Computed values

We ran r2SCAN+rVV10 on Ra$_{2}$HgAs$_{2}$ (space group #72) and found that its mass density is 7.64 g/cc, its signed distance to the hull of all other phases (positive above) is 32 meV atom⁻¹ and its cohesive energy is 2.97 eV atom⁻¹.

When NaSiH$_{3}$ (space group #160) is calculated with r2SCAN meta-GGA, the mass density is 1.24 g/cc, the signed distance to the hull of all other phases (positive above) is 65 meV atom⁻¹ and the cohesive energy is 2.60 eV atom⁻¹.

We ran r2SCAN+rVV10 on Cs$_{2}$BaCdSb$_{2}$ (space group #26) and found that its mass density is 5.39 g/cc, its signed distance to the hull of all other phases (positive above) is -6 meV atom⁻¹ and its cohesive energy is 2.58 eV atom⁻¹.

We ran r2SCAN meta-GGA on KCu$_{3}$O$_{4}$ (space group #123) and found that its mass density is 4.23 g/cc, its signed distance to the hull of all other phases (positive above) is 36 meV atom⁻¹ and its cohesive energy is 3.91 eV atom⁻¹.

When CaPtGe3 (space group I4mm) is calculated with r2SCAN meta-GGA, the mass density is 7.60 g/cc, the cohesive energy is 4.47 eV atom⁻¹ and the N(E$_{F}$) is 0.28 per eV per atom.

When Mn$_{2}$Zn$_{2}$N (space group #123) is calculated with r2SCAN meta-GGA, the mass density is 6.54 g/cc, the cohesive energy is 2.97 eV atom⁻¹ and the N(E$_{F}$) is 0.499 per eV per atom.

When CaZrSe$_{3}$ (space group #62) is calculated with r2SCAN meta-GGA, the mass density is 4.83 g/cc and the cohesive energy is 4.88 eV atom⁻¹.

When CuMn$_{2}$InTe$_{4}$ (space group #121) is calculated with r2SCAN+rVV10, the mass density is 5.48 g/cc, the signed distance to the hull of all other phases (positive above) is 14 meV atom⁻¹ and the cohesive energy is 3.39 eV atom⁻¹.